Simulation summary

## BeCu3S4 [P-43m]
LAK results
remark: doubtful: it includes the strain energy of another functional's geometry
ΔH_mix relative to BeS (F-43m) and CuS (F-43m): 28.95 meV/atom